Simulation summary

Ru<sub>6</sub>Ti<sub>5</sub>Zn [Immm], neutral Zn antisite on the Ru site (next to 6 Ru, 6 Ti and 2 Zn), 24-atom supercell, referenced to the pure elements by OFR2 (remark: doubtful: it includes the strain energy of another functional's geometry) -> defect formation energy 0.77 eV
Br<sub>6</sub>K<sub>2</sub>SnSr [R3], neutral Br vacancy (site 2 of 2), 30-atom supercell, referenced to the pure elements by PBEsol+D3(BJ) (remark: doubtful: it includes the strain energy of another functional's geometry) -> defect formation energy 4.07 eV